Calculated properties

Q: What does r2SCANh give for orthorhombic O9 Sb2 W2 (Pbcn, orthorhombic)?
A: The atomic volume is 13.8 Å3/atom.

Task: estimate the r2SCAN+rVV10 result for monoclinic Ca1 Ge1 Se2 (001) (Pm, monoclinic) (remark: may be polar).
Answer: surface energy 0.57 J/m²

Q: What does DFT (r2SCAN) give for monoclinic S1 Sc6 Te2 (P2_1/c, monoclinic)?
A: The incompressibility is 69 GPa.

Task: estimate the DFT (r2SCAN) result for hexagonal Co3 Ga1 Zr2 (0001) (P6_3/mmc, hexagonal).
Answer: surface energy 2.14 J/m²

Q: What does r2SCAN+rVV10, from the Fermi surface give for orthorhombic Ba1 Si1 (Cmcm, orthorhombic)?
A: The direction-averaged plasma frequency is 1.77 eV.

Task: estimate the DFT (r2SCAN) result for rhombohedral In2 S1 Sc2 (R-3m, rhombohedral).
Answer: lowest principal value of ρe-ph at 300 K from r2SCAN with any correction for spin-orbit interaction 58.55 uOhm cm

Q: What does hybrid DFT (HSE06) give for tetragonal Cd4 S1 Se1 Te2 (I-42m, tetragonal)?
A: The calculated energy band gap is 1.38 eV.

Task: estimate the AMSET without the carriers' screening of phonons (r2SCAN's bands fitted to HSE06's, with spin-orbit coupling) result for chalcopyrite BeSnP2 (temperature: 600, bands: hse06, carriers: holes, doping: 19).
Answer: μp at 600 K from AMSET 95 cm² V⁻¹ s⁻¹, AMSET hole mobility along the second-best axis at 600 K 99 cm² V⁻¹ s⁻¹, Fröhlich scattering fraction for holes in the impurity-free crystal at 600 K 91 %, hole POP scattering rate at 600 K (undoped crystal) 38.7 per ps, μp from AMSET at 600 K and 10¹⁹ holes/cm³ 60 cm² V⁻¹ s⁻¹ and AMSET-predicted p-type electrical conductivity at a carrier density of 10¹⁹ cm⁻³ and T = 600 K 96 S/cm

Experimentally, CaO2 (C11, I4/mmm) has a formation enthalpy of -652.7 kJ/mol, or -2.255 eV/atom (298.15 K).
Q: What does DFT (r2SCAN) give for CaO2 (Pa-3)?
A: The E_f is -2.09 eV atom⁻¹.

Task: estimate the DFT (r2SCAN) result for trigonal O6 Si1 Sr1 Te1 (P312, trigonal).
Answer: ρ 4.88 g cm⁻³, energy above the convex hull of competing phases 9 meV atom⁻¹ and cohesive energy 5.17 eV atom⁻¹

Q: What does r2SCAN+rVV10 give for CsAgNpS3 (Cmcm)?
A: The shear modulus is 23 GPa and the modulus of elasticity is 58 GPa.

Q: What does r2SCAN with the gap of HSE06, with independent particles give for gamma-Ag2WO4 (gap: own)?
A: The largest principal refractive index in the long-wavelength limit is 2.03 and the single-oscillator energy E0 is 8.8 eV.